First-principles data

rhombohedral ordered CdS<sub>0.6</sub>Te<sub>0.4</sub> (R3m) by GGA-PBE -> V/N 29.9 Å3/atom
rhombohedral lithium aluminum disulfide (R3m) by LAK -> average electron effective mass 0.31 m_e
monoclinic HfSn<sub>3</sub>S<sub>5</sub>Se<sub>3</sub> (Pm), with the lattice vectors of TiSn<sub>3</sub>S<sub>5</sub>Se<sub>3</sub> by PBE+D3(BJ) -> mean distance to the closest neighbouring atom 2.591 Å, average of the 6 shortest interatomic distances from the Hf site 2.569 Å
tetragonal LiAgGa<sub>2</sub>S<sub>4</sub> (I-42m), -1.2% equibiaxial strain in (001) by GGA-PBEsol -> E<sub>strain</sub> 1.654 meV atom⁻¹, average in-plane normal stress (+ tensile, − compressive) -1.056 GPa
orthorhombic ordered Cd<sub>0.2</sub>Zn<sub>0.8</sub>O (Imm2) by GGA-PBE -> average electron effective mass 0.10 m_e
hexagonal Ta<sub>2</sub>VN<sub>3</sub> (P-6), uniaxial strain ∥ [1-100]: +1.6% by GGA-PBEsol -> lattice parameter a 5.138 Å, c-axis length 2.814 Å, volumetric mass density 11.88 g/cc, mean distance to the closest neighbouring atom 2.047 Å, shortest center-to-vertex distance in the Ta coordination polyhedron 2.015 Å, maximum distance from Ta to its first-shell neighbors 2.139 Å
orthorhombic TaW<sub>2</sub>MoS<sub>8</sub> (Pmm2), uniaxial strain ∥ [100]: -3% by r2SCAN+rVV10 -> V/N 18.0 Å3/atom
TaReSe4 (P-6m2), at 1 GPa by optB88-vdW -> V/N 21.6 Å3/atom